{"formula": "Pd5Pt2Zn4", "sg": "C2/m", "xc": "r2SCAN", "electrons per atom (filled shells, Pd 4d)": 9.5, "band centre from the Fermi level (filled shells, Pd 4d) [eV]": -2.77, "electrons per atom (filled shells, Pt 5d)": 9.2, "band centre from the Fermi level (filled shells, Pt 5d) [eV]": -3.01, "electrons per atom (filled shells, Zn 3d)": 10, "band centre from the Fermi level (filled shells, Zn 3d) [eV]": -7.27}
{"formula": "YHf2N3", "sg": "Immm", "xc": "r2SCAN", "electrons per atom (filled shells, Y 4d)": 1.7, "band centre from the Fermi level (filled shells, Y 4d) [eV]": -4.36, "electrons per atom (filled shells, Hf 5d)": 2.3, "band centre from the Fermi level (filled shells, Hf 5d) [eV]": -4.55, "electrons per atom (filled shells, N 2p)": 4.1, "band centre from the Fermi level (filled shells, N 2p) [eV]": -5.18}
{"formula": "Sr2CuTeS5", "sg": "Cmc21", "xc": "r2SCAN", "electrons per atom (filled shells, Cu 3d)": 9.5, "band centre from the valence band top (filled shells, Cu 3d) [eV]": -2.61, "electrons per atom (filled shells, Te 5s)": 1.9, "band centre from the valence band top (filled shells, Te 5s) [eV]": -11.61, "electrons per atom (filled shells, Te 5p)": 3.0, "electrons per atom (filled shells, S 3p)": 5.0}
{"formula": "Fe3W4N8", "sg": "C2/m", "xc": "r2SCAN", "electrons per atom (filled shells, Fe 3d)": 6.2, "band centre from the Fermi level (filled shells, Fe 3d) [eV]": -3.88, "electrons per atom (filled shells, W 5d)": 4.0, "band centre from the Fermi level (filled shells, W 5d) [eV]": -4.14, "electrons per atom (filled shells, N 2p)": 4.2, "band centre from the Fermi level (filled shells, N 2p) [eV]": -4.68}
{"formula": "Rb3AcSb2Se6", "sg": "C2/m", "xc": "r2SCAN+rVV10", "electrons per atom (filled shells, Rb 4p)": 6.0, "band centre from the valence band top (filled shells, Rb 4p) [eV]": -10.80, "electrons per atom (filled shells, Ac 6d)": 1.8, "electrons per atom (filled shells, Ac 5f)": 0.5, "band centre from the valence band top (filled shells, Ac 5f) [eV]": -2.86, "electrons per atom (filled shells, Sb 5s)": 2.0}
{"formula": "Cs3Sb2I9", "sg": "P63/mmc", "xc": "r2SCAN+rVV10", "electrons per atom (filled shells, Cs 5p)": 6.0, "band centre from the valence band top (filled shells, Cs 5p) [eV]": -8.14, "electrons per atom (filled shells, Sb 5s)": 2.0, "band centre from the valence band top (filled shells, Sb 5s) [eV]": -8.39, "electrons per atom (filled shells, Sb 5p)": 2.4, "electrons per atom (filled shells, I 5p)": 5.4}
{"formula": "C16H18ClNO3", "sg": "P21", "xc": "r2SCAN+rVV10", "electrons per atom (filled shells, N 2p)": 4.0, "band centre from the valence band top (filled shells, N 2p) [eV]": -6.97, "electrons per atom (filled shells, Cl 3p)": 5.1, "band centre from the valence band top (filled shells, Cl 3p) [eV]": -2.79}
{"formula": "C26H18I2N2Pd", "sg": "P-1", "xc": "r2SCAN+rVV10", "electrons per atom (filled shells, C 2p)": 2.8, "band centre from the valence band top (filled shells, C 2p) [eV]": -5.12, "electrons per atom (filled shells, I 5p)": 5.4, "band centre from the valence band top (filled shells, I 5p) [eV]": -0.95}